At the PBEsol+DMFT level, LaPdGa2Ge (space group Imm2) shows a maximum long-time d-shell magnetic moment in the paramagnetic phase of 0.000 Bohr magnetons, a maximum short-time (τ = 0) d-shell moment of 0.737 Bohr magnetons and a quasi-particle mass in units of the bare band mass of 1.006.

According to PBEsol+DMFT, Ta2Nb2Mn3Fe (space group Pmm2) (4 + 4 superlattice) has a maximum long-time d-shell magnetic moment in the paramagnetic phase of 0.803 Bohr magnetons, a maximum short-time (τ = 0) d-shell moment of 1.855 Bohr magnetons and a quasi-particle mass in units of the bare band mass of 1.592.

According to PBEsol+DMFT, Fe2GaGe (space group Fm-3m) has a maximum long-time d-shell magnetic moment in the paramagnetic phase of 0.307 Bohr magnetons, a maximum short-time (τ = 0) d-shell moment of 1.705 Bohr magnetons and a quasi-particle mass in units of the bare band mass of 1.460.

According to PBEsol+DMFT, dimanganese nitride (space group Pnnm) has a maximum long-time d-shell magnetic moment in the paramagnetic phase of 1.764 Bohr magnetons, a maximum short-time (τ = 0) d-shell moment of 2.600 Bohr magnetons and a quasi-particle mass in units of the bare band mass of 4.113.

At the PBEsol+DMFT level, TaRh (space group P4/mmm) shows a maximum long-time d-shell magnetic moment in the paramagnetic phase of 0.022 Bohr magnetons, a maximum short-time (τ = 0) d-shell moment of 1.254 Bohr magnetons and a quasi-particle mass in units of the bare band mass of 1.035.

According to PBEsol+DMFT, Au4TiCu (space group C2/m) (2 + 2 superlattice) has a maximum long-time d-shell magnetic moment in the paramagnetic phase of 0.299 Bohr magnetons, a maximum short-time (τ = 0) d-shell moment of 1.675 Bohr magnetons and a quasi-particle mass in units of the bare band mass of 1.210.

According to PBEsol+DMFT, Mo6RhGa (space group Pm-3) has a maximum long-time d-shell magnetic moment in the paramagnetic phase of 0.126 Bohr magnetons, a maximum short-time (τ = 0) d-shell moment of 1.770 Bohr magnetons and a quasi-particle mass in units of the bare band mass of 1.120.

At the PBEsol+DMFT level, TiGeO4 (space group P21) (4 + 4 superlattice) shows a maximum long-time d-shell magnetic moment in the paramagnetic phase of 0.028 Bohr magnetons and a maximum short-time (τ = 0) d-shell moment of 1.199 Bohr magnetons.

According to PBEsol+DMFT, NaLiTiCrSe4 (space group P2/m) (1 + 1 superlattice) has a maximum long-time d-shell magnetic moment in the paramagnetic phase of 3.404 Bohr magnetons and a maximum short-time (τ = 0) d-shell moment of 3.596 Bohr magnetons.

According to PBEsol+DMFT, titanium monoselenide (space group P-6m2) has a maximum long-time d-shell magnetic moment in the paramagnetic phase of 0.061 Bohr magnetons, a maximum short-time (τ = 0) d-shell moment of 1.618 Bohr magnetons and a quasi-particle mass in units of the bare band mass of 1.233.

According to PBEsol+DMFT, Pd3Cu2Sb (space group Cmmm) has a maximum long-time d-shell magnetic moment in the paramagnetic phase of 0.000 Bohr magnetons, a maximum short-time (τ = 0) d-shell moment of 0.666 Bohr magnetons and a quasi-particle mass in units of the bare band mass of 1.017.

According to PBEsol+DMFT, PdTeSe (space group P3m1) (1 + 1 superlattice) has a maximum long-time d-shell magnetic moment in the paramagnetic phase of 0.038 Bohr magnetons, a maximum short-time (τ = 0) d-shell moment of 0.867 Bohr magnetons and a quasi-particle mass in units of the bare band mass of 1.023.

According to PBEsol+DMFT, BaNi2Ga (space group R-3m) has a maximum long-time d-shell magnetic moment in the paramagnetic phase of 0.055 Bohr magnetons, a maximum short-time (τ = 0) d-shell moment of 0.958 Bohr magnetons and a quasi-particle mass in units of the bare band mass of 1.278.

At the PBEsol+DMFT level, CoMoAs2 (space group P63/mmc) shows a maximum long-time d-shell magnetic moment in the paramagnetic phase of 0.107 Bohr magnetons, a maximum short-time (τ = 0) d-shell moment of 1.758 Bohr magnetons and a quasi-particle mass in units of the bare band mass of 1.214.

According to PBEsol+DMFT, MnNiAl2 (space group P4/mmm) has a maximum long-time d-shell magnetic moment in the paramagnetic phase of 2.177 Bohr magnetons and a maximum short-time (τ = 0) d-shell moment of 2.701 Bohr magnetons.

At the PBEsol+DMFT level, AuRhO2 (space group R-3m) shows a maximum long-time d-shell magnetic moment in the paramagnetic phase of 0.018 Bohr magnetons and a maximum short-time (τ = 0) d-shell moment of 1.010 Bohr magnetons.